Computed values

clean α-Al$_2$O$_3$(1$\bar{1}$02) surface, surface Al atom (bonded to 5 O, and to O of the adsorbate; 0.2 Å below the adsorbate-free surface's top heavy atom; Al-O 1.78 to 2.03 Å, Al-adsorbate O 1.81 Å) beside reacted acetylacetone (enol) (split into C5H7O2 (on Al) and H (on O)), coverage 0.82 per nm² by r2SCAN ΔSCF on r2SCAN+rVV10 geometries (remark: other products may be lower) → Al 2p3/2 chemical shift referenced to the substrate's own Al 2p3/2 line 0.31 eV, initial-state term of ΔE$_B$(Al 2p3/2) relative to the substrate line 0.14 eV, Al 2p3/2 core-level shift from the substrate line (final-state part only) 0.17 eV
PtAl$_2$ (Fm$\bar{3}$m, cubic), Mg diffusion by exchange with a vacancy, on Al's site, paired with a vacancy of Al by RPBE on r2SCAN geometries (remark: the same calculation in r2SCAN missed its lab check) → E$_a$ for diffusion at constant c$_v$ 0.79 eV